Simulation summary

We ran HSE06 + spin-orbit coupling on positive charge carriers (holes) in BaAu2GeSe2S2 (space group No. 5) and found that its S (600 K, doping 1e+18 cm⁻³) is 502 uV/K, its S (600 K, doping 1e+19 cm⁻³) is 306 uV/K and its S (600 K, doping 1e+20 cm⁻³) is 129 uV/K.
When stannite-type Cu2CoSnSe4 (absolute temperature 300 K) is calculated with r2SCAN, the 3rd-order/2nd-order force ratio in percent for thermal displacements with classical statistics is 22, the four-phonon percentage of the total scattering rate of heat-carrying phonons is 15 and the 100 × κC/(κP + κC) is 2.
We ran r2SCAN on LaAl(PO4)2 (space group No. 147) (absolute temperature 300 K) and found that its phonon frequency below which 50% of the heat is carried is 147 cm^-1 and its phonon frequency below which 90% of the heat is carried is 438 cm^-1.
We ran r2SCAN+rVV10 on BaSr5S6 (space group No. 12) (absolute temperature 600 K) and found that its lattice thermal conductivity along the a axis is 3.2 W/m-K, its b-direction phonon thermal conductivity kph is 3.1 W/m-K and its lattice thermal conductivity along [001] is 3.4 W/m-K.